cubic BAs [F-43m, #216], Fe(B) | HSE06 hybrid DFT | Fe–As nearest-neighbour bond length for charge +1 2.30 Å | off-center distance of the Fe dopant, charge state +1 0.06 Å | Fe–As nearest-neighbour bond length for charge 0 2.25 Å | off-center distance of the Fe dopant, charge state 0 0.04 Å | Fe–As nearest-neighbour bond length for charge -1 2.25 Å | off-center distance of the Fe dopant, charge state -1 0.03 Å
CuAu-ordered GaAlAs2, Fe(Ga), alloy with an ordered atomic arrangement | r2SCAN meta-GGA | Fe–As nearest-neighbour bond length for charge 0 2.43 Å | off-center distance of the Fe dopant, charge state 0 0.02 Å | Fe–As nearest-neighbour bond length for charge -1 2.43 Å | off-center distance of the Fe dopant, charge state -1 0.01 Å